{"compound": "Ta3NbV2C6", "space_group": "#99", "system": "Zr_{V} (site 1 of 2), 1 of 8 replaced", "method": "r2SCAN-L", "remark": "doubtful: it includes the strain energy of another functional's geometry", "ΔE_sub [eV]": -1.02}
{"compound": "Hg4ZnSeTe4", "space_group": "#82", "system": "Al_{Hg}, 1 of 12 replaced", "method": "DFT-LDA", "remark": "doubtful: it includes the strain energy of another functional's geometry", "ΔE_sub [eV]": -0.17}
{"compound": "Mg3Ir2CuIn3", "space_group": "#189", "system": "Li_{Mg}, 1 of 9 replaced", "method": "AM05", "remark": "doubtful: it includes the strain energy of another functional's geometry", "ΔE_sub [eV]": 0.30}
{"compound": "CsRbMg2Bi2", "space_group": "#99", "system": "Au_{Mg}, 1 of 8 replaced", "method": "DFT (PBEsol)", "ΔE_sub [eV]": 1.17}
{"compound": "GaSH", "space_group": "P1", "system": "P substituting for S (site 1 of 2), 1 in 8", "method": "rVV10", "remark": "doubtful: the cell isn't fully relaxed", "ΔE_sub [eV]": 1.98}
{"compound": "PtPd2Ni9", "space_group": "P4/mmm", "system": "Ag substituting for Pt, 1 in 4", "method": "r2SCAN+rVV10", "remark": "doubtful: it includes the strain energy of another functional's geometry", "ΔE_sub [eV]": 1.31}
{"compound": "BaGe2As2", "space_group": "#105", "system": "Te_{As}, 1 of 16 replaced", "method": "DFT-LDA", "remark": "doubtful: it includes the strain energy of another functional's geometry", "ΔE_sub [eV]": 0.15}
{"compound": "La2Y2Lu2O9", "space_group": "#164", "system": "Hf_{Y}, 1 of 6 replaced", "method": "DFT (PBEsol)", "remark": "doubtful: the cell isn't fully relaxed", "ΔE_sub [eV]": 1.66}
{"compound": "In5GaP4Sb2", "space_group": "#8", "system": "Mg_{In} (site 2 of 5), 1 of 15 replaced", "method": "DFT (PBEsol)", "ΔE_sub [eV]": -0.17}
{"compound": "NbRh2Pt", "space_group": "#123", "system": "Ti_{Nb}, 1 of 8 replaced", "method": "DFT (PBEsol)", "ΔE_sub [eV]": -0.78}
{"compound": "orthorhombic silicon diselenide", "system": "Pt_{Si}, 1 of 12 replaced", "method": "SG4", "remark": "doubtful: it includes the strain energy of another functional's geometry", "ΔE_sub [eV]": 2.26}
{"compound": "φ-AgIn2", "system": "Hf_{In}, 1 of 16 replaced", "method": "PET-MAD-S 1.6 (machine-learned potential)", "ΔE_sub [eV]": 0.22}
{"compound": "magnesium tantalate (MgTa2O6)", "space_group": "#136", "system": "Re_{Ta}, 1 of 8 replaced", "method": "PET-OMat-S (machine-learned potential)", "ΔE_sub [eV]": 5.60}
{"compound": "stannite Cu2HgGeTe4", "space_group": "#121", "system": "Tl_{Hg}, 1 of 4 replaced", "method": "rev-vdW-DF2", "remark": "doubtful: it includes the strain energy of another functional's geometry", "ΔE_sub [eV]": 0.21}
{"compound": "Hg6SSe5", "space_group": "#1", "system": "P_{Se} (site 5 of 5), 1 of 10 replaced", "method": "DFT (r2SCAN)", "ΔE_sub [eV]": 1.33}
{"compound": "MgZnGa", "space_group": "#187", "system": "Ag_{Zn}, 1 of 12 replaced", "method": "hybrid DFT (HSE06)", "remark": "doubtful: the cell's symmetry or starting geometry may have kept it from a lower structure", "ΔE_sub [eV]": -0.17}